First-principles data

[SevenNet-0 (machine-learned potential)] Ba₂ZrSnO₆ (P4/mmm, #123): heat of formation = -2.77 eV per atom
[revPBE] Ca2PdCd (Amm2), (010) surface, 4.2 Å film: work function φ = 2.76 eV